First-principles data

- Sr3NBi(11-20) surface (P63/mmc, hexagonal), 7.2 Å film: HSE06 hybrid DFT (remark: doubtful: it includes the strain energy of another functional's geometry) surface energy σ 0.7 J/m^2
- IrGe4 (P3121), Re substituting for Ir, 1 in 6: GGA-PBEsol DOS near E_F (about ±0.4 eV) 0.325 states/eV per atom
- Ni2InSn2 (Pmmn), (100) surface, 8.8 Å film: HSE06 hybrid DFT DOS near E_F (about ±0.2 eV) 0.317 states/eV per atom
- PdNiGe (P4/nmm, tetragonal), neutral interstitial He (He_i), 24-atom cell: r2SCAN meta-GGA largest displacement of a host atom 0.250 Å
- Y3RhIn2Al3 (P-62m): GGA-PBEsol elastic constant C44 77.34 GPa, VRH Poisson's ratio 0.233, longitudinal sound velocity v_l (polycrystalline) 5.203 km/s, aggregate shear-wave velocity V_S 3.070 km/s, θ_D from the mean sound velocity 365.6 K
- Au2Al, (110) surface slab, about 10 Å thick, with Hg for the outermost Au: SCAN+rVV10 vacuum work function 4.8 eV
- InAl2P2Sb (Cm): HSE06 hybrid DFT calculated largest energy gap near the Fermi level 1.694 eV, calculated energy of the lowest unoccupied state relative to the highest occupied state 1.694 eV
- Sc2Mn3Zn3Cd (Cm): GGA-PBEsol (remark: doubtful: the cell and its end members may not have kept one structure) ΔH_mix relative to Sc2Mn3Zn4 (Fmmm) and Sc2Mn3Cd4 (Fmmm) 8.679 meV/atom
- MnCo3Al4(110) surface (P4/mmm, tetragonal), 4.0 Å film: HSE06 hybrid DFT calculated energy gap 0.0 eV
- CrIrNi (P21/m, monoclinic): GGA-PBEsol (remark: without LO-TO splitting) highest Γ-point phonon frequency 296 1/cm
- Hf2GaN(11-20) surface (R3m, rhombohedral), 7.9 Å film: r2SCAN meta-GGA surface energy σ 2.0 J/m^2
- Hf6CoGa2 (P-62m, hexagonal), Mo dopant on a Hf site (Mo_Hf) (13-fold site), 16.7% Mo: optPBE-vdW DOS near E_F (about ±0.4 eV) 0.963 states/eV per atom
- Cu2Sb-type MnAlGe, As dopant on an Al site (As_Al), 1 in 8: DFT-LDA (remark: doubtful: it includes the strain energy of another functional's geometry) energy of substitution 1.5 eV
- BiAsSe3 (R3m, rhombohedral): r2SCAN+rVV10 a 3.954 Å, lattice constant c 28.74 Å
- YRuGa5 (P4/mmm, tetragonal), Ag dopant on a Ru site (Ag_Ru), 1 in 4: MACE-MPA-0 (machine-learned potential) energy of substitution 1.4 eV
- Sc2SbBi (R-3m), neutral Bi-on-Sb antisite, 28-atom cell, from the pure elements: HSE06 hybrid DFT (remark: doubtful: it includes the strain energy of another functional's geometry) E_f 0.5 eV
- Pt2PdCu3 (P4/mmm, tetragonal): EAM (force field) volume 13 Å³ per atom
- CrAg3Se4 (P-43m, cubic), Hg dopant on an Ag site (Hg_Ag), 1 in 12: MACE-MPA-0 (machine-learned potential) energy of substitution -0.1 eV
- CdGaSbSe(11-20) surface (R3m, rhombohedral), 6.5 Å film: r2SCAN meta-GGA ionisation energy 5.4 eV
- B2 UAs(110) surface, 9.8 Å film: HSE06 hybrid DFT calculated energy gap 0.0 eV; vs experiment: bulk UAs (Fm-3m): band gap 0 eV (a metal, no gap)
- Ba2SrAg (R3m): r2SCAN meta-GGA a 4.622 Å, lattice constant c 34.33 Å, crystallographic density D_x 3.688 g/cc, nearest-neighbor distance averaged over all atoms 3.578 Å, shortest nearest-neighbor distance 3.211 Å
- FeAsTe (P21/c), (010) surface, 12.1 Å film: r2SCAN meta-GGA surface energy σ 1.1 J/m^2
- Pd3As2(010) surface (Ibam, orthorhombic), 15.4 Å film: r2SCAN meta-GGA nearest-neighbor distance averaged over all atoms 2.456 Å, distance between the top and bottom atomic planes of the slab 13.16 Å, shortest nearest-neighbor distance 2.409 Å
- H2Al2TeSeO10 (C2, monoclinic): r2SCAN meta-GGA crystallographic density D_x 4.003 g/cc, nearest-neighbor distance averaged over all atoms 1.555 Å, a 7.464 Å, b-axis length 7.429 Å, lattice constant c 7.247 Å, conventional unit cell angle β 119.3 deg